Computed values

According to rev-vdW-DF2//r2SCAN+rVV10, O3 on the (101) face of low-cristobalite SiO2 bearing 4.9 single silanol groups per nm² (non-dissociative adsorption, θ = 0.61 nm⁻²) (remark: the same calculation in r2SCAN+rVV10 missed its lab check) has an adsorption energy (negative if bound) of -0.25 eV.
At the RPBE-D3//r2SCAN+rVV10 level, trifluoroacetylacetone (enol) adsorbed on Si(100)-(2×1), with one H on each dimer atom (coverage 0.85 per nm², intact) (remark: not checked against measurements; at best metastable, as a reacted form is lower in r2SCAN+rVV10) shows an adsorption energy (negative if bound) of -0.29 eV.